First-principles data

Q: What does transition-state theory on HSE06-D3(BJ)//r²SCAN+rVV10 give for the etch step (*O)SiF3 + HF(g) + HF(g) → *OH + HF(g) + SiF4(g) (HF breaking the last Si-O back bond, with a second HF as the proton's relay; once the site has reacted with 2 HF) on a-SiO2, surface OH number density = 4.1 per nm² (one Si at the site coordinated before the step to F at 1.57, 1.57 and 1.57 Å and O at 1.59 Å, 1.45 nm² simulation cell) (remark: r2SCAN+rVV10 missed its lab check on barriers; a higher saddle may lie on the way; a lower path may exist; one patch of a glass that a learned potential made; one site of one small amorphous model; the surface is metastable, as it has a lower form)?
A: The common logarithm of the elementary-step rate constant in s⁻¹ at 25 °C, referenced to the adsorbed state is -11.7, the common logarithm of the elementary-step rate constant in s⁻¹ at 250 °C, referenced to the adsorbed state is -1.8 and the common logarithm of the elementary-step rate constant in s⁻¹ at 600 °C, referenced to the adsorbed state is 3.5.

Q: What does transition-state theory on rev-vdW-DF2//r²SCAN+rVV10 give for the reaction GeH2* → GeH* + H* (decomposition of an adsorbed fragment; the group's H moves to a surface Ge atom that is bonded to its site) bridging neighbouring atoms of two dimers in one row (Ge and Ge) on otherwise unpassivated Si(001)-(2×1) with Ge in the topmost layer (lateral cell area of 2.36 nm²) (remark: r2SCAN+rVV10 missed its lab check on barriers; a lower path may exist; the reference surface relaxed to a lower form)?
A: The log10[k(400 °C)/s⁻¹] is 6.5, the log10[k(600 °C)/s⁻¹] is 8.1, the log10[k(800 °C)/s⁻¹] is 9.0 and the log10[k(1000 °C)/s⁻¹] is 9.7.

Task: estimate the transition-state theory on HSE06-D3(BJ)//r²SCAN+rVV10 result for the reaction Si2Cl6(g) → Si2Cl5* + Cl* (dissociative adsorption; the two halves go to the two atoms of one dimer) at whichever two nearby dimer atoms give the lowest path (bare Si and bare Si) on clean Si(001)-2×1 (2.36 nm² cell) (remark: r2SCAN+rVV10 missed its lab check on barriers; a lower path may exist).
Answer: log k (base 10, s⁻¹) referenced to the adsorbed state, T = 800 °C 9.8 and log k (base 10, s⁻¹) referenced to the adsorbed state, T = 1000 °C 10.2

Task: estimate the transition-state theory on r²SCAN+rVV10 result for the etch step (*N)2(*NH)ZrF + HF(g) + H2O(g) → (*N)2ZrF2···*NH2 + H2O(g) (HF adding across the Zr-N back bond (to *NH), with H2O as the proton's relay; Zr in place of the reacting Si atom; the site also has a dative bond to *NH) on (0001) surface of β-Si3N4 terminated by NH2 (6.0 nm⁻²) and NH (6.0 nm⁻²) (1.50 nm² slab model) (remark: this method missed its lab check on barriers).
Answer: decadic logarithm of the barrier-crossing rate constant in s⁻¹ from the adsorbed state at 25 °C 6.6, decadic logarithm of the barrier-crossing rate constant in s⁻¹ from the adsorbed state at 250 °C 9.3 and decadic logarithm of the barrier-crossing rate constant in s⁻¹ from the adsorbed state at 600 °C 10.7